Calculated properties

formula; symmetry; case; method; result
N₂₄Si₁₇V; Pm; u: 3.5, double counting: following, bands: pbesol, kelvin: 600; PBEsol+DMFT at 600 K with U = 3.5 eV; smaller of the magnetic-ion shares of the valence and conduction band edge states in DMFT, taken as 0 when no gap exists or a wide band sets it 0.00 %
As₇V₃; P3̄m1; -; r2SCAN+rVV10; cell volume per atom 17.8 Å3/atom